{"formula": "2×1-reconstructed Si(100) with both atoms of each dimer terminated by one H apiece", "case": "reaction Si-H* + MoO2Cl2 → Si-MoO2Cl* + HCl at a full inhibitor layer of butylphosphonic acid (bound by BuPO3H2 + H* → PC4H10O3* + H2; 5.1 per nm²), surface cell area 1.18 nm²", "xc": "r2SCAN+rVV10", "remark": "not checked against measurements; from a constrained structure, not a true saddle; other bonds change too", "saddle-point energy relative to the isolated reactants [eV]": 3.97, "activation barrier from the adsorbed state [eV]": 4.32, "ΔETS, inhibited minus uninhibited surface, each at its best site [eV]": 3.32}